Crystal & Symmetry & Case & Method & Formation energy from the elements [eV/atom] \\
\hline
Sb₂SSeTe & R3m, #160 & two-dimensional structure, 1-layer-thick film & MACE-MPA-0+D3(BJ) (machine-learned potential) & -0.18 \\